When Pb$_{2}$HgSeTe$_{2}$ (Imm2) is calculated with AM05, the D(E) averaged from about 0.2 eV below to about 0.2 eV above E$_{F}$ is 0.342 states/eV per atom.
When H$_{4}$MnO$_{2}$Cl$_{2}$ (C2/m) is calculated with r²SCAN (remark: not the ground state), the shortest H–neighbor distance in the first coordination shell is 0.976 Å and the longest center-to-vertex distance in the H coordination polyhedron is 0.976 Å.
When ScSF (Pmmn) is calculated with GW (G0W0@HSE06), the calculated electronic band gap is 3.96 eV.
We ran r²SCAN on a nanosheet of Ge$_3$S$_4$SeTe (remark: doubtful) and found that its ionization energy is 5.91 eV.
When MnNi$_{5}$Fe$_{2}$ (I4/mmm) is calculated with PET-OMat-S (machine-learned potential), the B$_{0}$ is 169 GPa.
When Ni$_{2}$CoAl$_{3}$ (P3m1) is calculated with MACE-MPA-0 (machine-learned potential), the mean atomic volume is 12.8 Å^3/atom.
We ran rev-vdW-DF2 on PbSnTe2 (Amm2) and found that its ΔE$_{f}$ is -0.31 eV per atom.
We ran r²SCAN on LiLa$_{2}$O$_{3}$H (Immm) and found that its hole effective mass (harmonic mean over directions) is 0.973 m_e.